Calculations on Rh2(difluoroterephthalate)(fumarate)(dabco) at −1% strain with PBE-D3 yield a CF₄ binding strength of 20.8 kJ/mol, a density ρ of 1.11 g/cm3, a diameter of the largest included sphere (Di) of 7.13 Å and a pore limiting diameter of 5.5 Å.